Simulation summary

In experiments on Co (P63/mmc), the work function is 5.2 eV (single crystal, (0001) face, angle-resolved photoemission).
Q: What does PBEsol+SOC give for a (0001)-oriented surface of hexagonal cobalt metal (Co) in P6/mmm, no. 191 (4.0 Å film)?
A: The work function is 4.96 eV.

Q: What does PBEsol give for orthorhombic yttrium palladium selenide Y7Pd2Se2(010) surface in Imm2, no. 44 (15.2 Å film)?
A: The work function is 3.69 eV.

Q: What does optPBE-vdW give for Y3Al in Pm-3m?
A: The density of states within about 0.2 eV of the Fermi level is 1.238 states/eV per atom and the mean Fermi velocity is 2.914 10⁵ m/s.

Task: estimate the r²SCAN+SOC result for indium replacing gold in tetragonal Ba2AuAg3Sn4 intermetallic in P-4m2, no. 115 (1 in 4) (remark: doubtful: it includes the strain energy of another functional's geometry).
Answer: substitution energy 0.10 eV

Task: estimate the SevenNet-l3i5 (machine-learned potential) result for monoclinic Ba4BrGeITe in P2/m, no. 10.
Answer: transverse speed of sound in a polycrystal 1.378 km/s and elastic Debye temperature 130.3 K

Q: What does LDA give for tetragonal tungsten molybdenum nitride WMo3N2 in P-4m2, no. 115?
A: The density of states within about 0.4 eV of the Fermi level is 0.649 states/eV per atom.

Q: What does rMS-RPBEl give for a neutral Co vacancy in CoAl3 in P-3m1 (36-atom cell, Al-rich) (remark: doubtful: it includes the strain energy of another functional's geometry)?
A: The formation energy is 0.66 eV.

Q: What does PBEsol give for orthorhombic Ag2RaSe4Si(001) surface in I222, no. 23 (4.2 Å film)?
A: The electron affinity is 3.31 eV.

Q: What does r²SCAN give for a neutral O vacancy (site 5 of 8) in Cd4Sn5GeO16 in P-1 (26-atom cell)?
A: The computed widest gap near the Fermi level is 1.278 eV and the computed gap between filled and empty levels is 1.278 eV.

Q: What does HISS give for cubic ClNaO3 in P2_13, no. 198?
A: The computed smallest direct gap is 8.592 eV.

Q: What does PBEsol give for a neutral missing indium atom (next to 3 As and 1 P) in orthorhombic As5Ga3In5P3 in Pmm2, no. 25 (32-atom cell, from the pure elements)?
A: The formation energy is 3.22 eV.

Q: What does PBEsol give for orthorhombic Al5As5InSb in Pmm2, no. 25?
A: The hole mass (harmonic mean over directions) is 0.360 m_e.

Task: estimate the HSE06 result for a neutral missing germanium atom (site 9 of 11) in orthorhombic tin germanide SnGe15 in Amm2, no. 38 (32-atom cell, Sn-rich) (remark: doubtful: it includes the strain energy of another functional's geometry).
Answer: formation energy 3.08 eV

Q: What does PBEsol0+SOC give for P substituting for Sb (next to 4 In) in In3Ga3As4Sb2 in Pmm2 (1 in 4)?
A: The computed widest gap near the Fermi level is 0.982 eV and the computed gap between filled and empty levels is 0.982 eV.

Task: estimate the PET-OMat-S (machine-learned potential) result for gallium replacing silicon in tetragonal Ni6S2Si in I4mm, no. 107 (1 in 4).
Answer: substitution energy 0.47 eV

Task: estimate the SevenNet-0 (machine-learned potential) result for monoclinic copper germanide Cu5Ge(100) surface in C2/m, no. 12 (7.6 Å film).
Answer: surface energy 1.35 J/m²

Q: What does HISS give for a (10-10)-oriented surface of hexagonal Y6MnSn2 intermetallic in P-62m, no. 189 (20.9 Å film)?
A: The work function is 3.16 eV.

Task: estimate the HSE06 result for a (100)-oriented surface of tetragonal Rh3Ni intermetallic in I4/mmm, no. 139 (7.4 Å film).
Answer: computed band gap 0.00 eV

Q: What does HSEsol give for a (11-20) surface slab of Pt7Ni2 intermetallic (about 7 Å thick ({211} on the underlying cubic axes)) (remark: doubtful)?
A: The work function is 5.48 eV.

Q: What does HSEsol give for the (101) surface of Ba2Sr4Bi3O2 in I4/mmm (9.9 Å film)?
A: The computed band gap is 0.00 eV.

Q: What does r²SCAN give for a neutral Ga vacancy (site 1 of 3) in Ga3B2P5 in R3m (30-atom cell, from the pure elements)?
A: The formation energy is 3.16 eV.

Task: estimate the PBEsol result for a (110)-oriented surface of tetragonal AgIn5 intermetallic in P4/mmm, no. 123 (9.2 Å film) (remark: doubtful).
Answer: density of states within about 0.2 eV of the Fermi level 0.448 states/eV per atom

Q: What does PBEsol+DMFT give for rhombohedral Mo3PtS4Te4 in R3m, no. 160?
A: The largest lasting moment of a d shell in the paramagnet is 0.000 μB, the largest instantaneous moment of a d shell is 1.731 μB and the mass enhancement of the quasiparticles is 1.029.

Task: estimate the HISS result for orthorhombic thallium mercury chloride TlHgCl3(010) surface in Pnma, no. 62 (8.6 Å film).
Answer: ionization potential 7.61 eV